First-principles data

Formula & Space group & System & Method & Remark & Average volume per atom [Å³/atom] \\
\hline
indium(II) selenide & C2/m, No. 12 & biaxially strained by -1.5% in the (100) plane & r2SCAN+rVV10 & doubtful: it relaxed to a cell whose proportions differ from the given one's by over 8% & 26.0 \\